| Crystal | Symmetry | System | Theory | Remark | Result |
|---|---|---|---|---|---|
| Rh | Fm-3m | freestanding 1.14-nm-thick (100)-oriented thin film, 6 atomic layers, with 6.9 H atoms/nm² adsorbed in an ordered layer on the top face, 300 K, current along [001] | PBEsol on rescaled r2SCAN geometries | not checked against measurements | ballistic conductance per unit width 22.0 G₀/nm; ballistic conductance per unit area 1.50 ×10¹⁵ S/m²; ballistic conductance per unit area relative to bulk 0.627; conductivity ratio σ/σ_bulk assuming equal, constant relaxation times 0.426; G_bal/G_bal,clean along the same crystal direction 0.780 |
| polar orthorhombic (Pca21) Hf0.5Zr0.5O2 with Mg on 6.25% of the cation sites and compensating vacancies on 3.12% of the O sites | - | stress-free, one quasi-random Hf15Zr15Mg2O62 cell, uniform polarization reversal through the tetragonal structure | DFT-r2SCAN | not checked against measurements; the tetragonal structure is distorted | ferroelectric switching energy barrier 34.2 meV per formula unit; energy of the switched state relative to the initial state, with the dopant sites unchanged 5.2 meV per formula unit; half the switched polarization along c 44.4 μC/cm2 |
| decomposition of adsorbed NO to adsorbed atomic N and O on silicon-terminated IrSi(011) (b < a < c axis convention) | - | - | rev-vdW-DF2 | this method missed its lab check | forward barrier Ea,fwd, referenced to the adsorbed reactant 0.43 eV |
| gas-phase reaction Bi(NEtMe)3 + H2O → Bi(NEtMe)2(OH) + HNEtMe | - | - | PBE0-D3(BJ) | not checked against measurements | reaction enthalpy change, ΔH_rxn (298 K) -23.1 kJ/mol; ΔS(298 K, 1 bar) for the reaction 43 J/(mol K) |
| Zn-substituted SrTiO3 perovskite (1 Zn replacing Ti, 1 O vacancy, 8-f.u. cell) | - | lowest arrangement found, stress-free, space group Pm, pseudocubic axes a ≤ b ≤ c | DFT (LDA) | the same calculation in PBEsol on the r2SCAN+rVV10 structure missed its lab check | optical dielectric constant ε_opt (E ∥ a) 5.77; ε∞ along b 5.85; optical dielectric constant along the c axis 5.89 |
| unimolecular decomposition of SiF4(NH3)(g) to SiF3(NH3)(g) and F(g) | - | - | CCSD(T)//ωB97X-D3(BJ) | not checked against measurements | bond cleavage energy at 0 K 6.95 eV |
| the reactant complex of the gas-phase ligand exchange Ni(tmeda)Cl2 + AlH(CH3)2 → NiH(tmeda)Cl + Al(CH3)2Cl | - | triplet; tmeda: tetramethylethylenediamine | ωB97M-V//ωB97X-D3(BJ) | not checked against measurements | ΔH(298 K) relative to separated reactants -87.5 kJ/mol |
| [Cd(OH)(H2O)5]⁺(aq) → [Cd(OH)(H2O)4]⁺(aq) step (octahedral → TBP, both in the singlet state) | - | balanced by liquid water | PBE0-D3(BJ)/SMD//B3LYP-D4 with no outer waters | not checked against measurements | standard free energy change ΔG° at 25 °C -2.7 kJ/mol |
| thermal ALD of RhSi on Si-terminated MnP-type RhSi(011) (axes b < a < c) from Rh(acac)(CO)2, then Si3H8 | - | doses: 10 Pa for 2 s then 100 Pa for 10 s, with 5 s purges, acac: acetylacetonate | a mean-field microkinetic model on r2SCAN+rVV10//rev-vdW-DF2 (worse than guessing on published processes) | this model missed its lab check; growth from the precursor alone may be false; the precursor already loosens a ligand as it lands; the model has no sink for the precursor's carbon, so any that stays limits growth; saturation is unsure, as dense layers rebuild the surface; no growth of RhSi, with solid SiO2 favoured; that may be false, as this functional puts deposition too far uphill | net growth per cycle of rhodium at a deposition temperature of 200 °C 0.00 atoms/nm²; net growth per cycle of silicon at a deposition temperature of 200 °C 0.00 atoms/nm²; net growth per cycle of rhodium at a deposition temperature of 300 °C 0.00 atoms/nm²; net growth per cycle of silicon at a deposition temperature of 300 °C 0.00 atoms/nm²; net growth per cycle of rhodium at a deposition temperature of 400 °C 0.00 atoms/nm²; net growth per cycle of silicon at a deposition temperature of 400 °C 0.00 atoms/nm² |
| hydroxylated monoclinic HfO2(-111), with 2.3 terminal OH and 2.3 bridging OH per nm² | - | band of the O-H stretch of hydrogen-bonded OH bonded to two Hf (one mode per cell) at the reacting site after the step O-H* + SiMe2(NMe2)2 → O-SiMe2(NMe2)* + HNMe2, 1.3 nm² cell | rev-vdW-DF2 | not checked against measurements; the product may have lower forms | IR intensity per cell with the field normal to the surface 27 km/mol |
| 5-atom manganese cluster on the (110) surface of tungsten | - | lowest flat-lying form | r2SCAN+rVV10 | - | d_min(Mn-Mn) in the cluster 2.74 Å; nearest-neighbor distance to a surface W atom 2.55 Å; sum of the Bader charges of the cluster atoms 1.02 e; sum of the Hirshfeld spin moments of the cluster atoms 4.6 μ_B; cluster–substrate binding energy excluding the relaxation of the detached cluster (positive = bound) 14.25 eV |
| gaseous CoMe(CO)3 | - | name: tricarbonyl(methyl)cobalt | B2GP-PLYP-D3(BJ)//ωB97X-D3(BJ) | not checked against measurements; spin-contaminated | E(neutral) − E(anion) at the anion's equilibrium geometry 1.91 eV |
| an isolated pair of neutral S and Ir atoms | - | lowest electronic state found, classical scattering by the repulsive part of the potential, by centre-of-mass energy | scalar-relativistic LDA | not checked against measurements | elastic momentum-transfer cross section Qm at 100 eV 3.88 Å²; elastic momentum-transfer cross section Qm at 300 eV 2.52 Å²; elastic momentum-transfer cross section Qm at 1000 eV 1.37 Å²; elastic momentum-transfer cross section Qm at 3000 eV 0.702 Å² |
| CHCHCC* dissociation to CCHCC* + H* on the CoAl(110) surface exposing both Al and Co | - | - | optB88-vdW//rev-vdW-DF2 | the same calculation in rev-vdW-DF2 missed its lab check | forward barrier Ea,fwd, referenced to the adsorbed reactant 0.63 eV |
| bare rutile SnO2(110) | - | ligand transfer O* + SO2Cl2 → O-SO2Cl* + Cl*, which hands Cl to a top Sn atom (originally bonded to 5 O), 1.29 nm² cell | r2SCAN+rVV10 | sensitive to the slab's thickness | Bader charge of the reacting Sn at the TS 2.53 e; Bader charge of the reacting O at the TS -1.17 e; Bader charge of the reacting S at the TS 2.91 e; Bader charge of the reacting Cl at the TS -0.37 e |
| P42/nmc tetragonal ZrO2, Ba on 3.12% of cation sites, compensating O vacancies on 1.56% of O sites | - | clamped to the polar phase's (111) plane at -2% biaxial strain, in its own lowest orientation, one quasi-random Zr31BaO63 cell | r2SCAN+rVV10 | not checked against measurements; the tetragonal cell is distorted, and is tetragonal only on average | average high-frequency dielectric constant ε∞ 5.03 |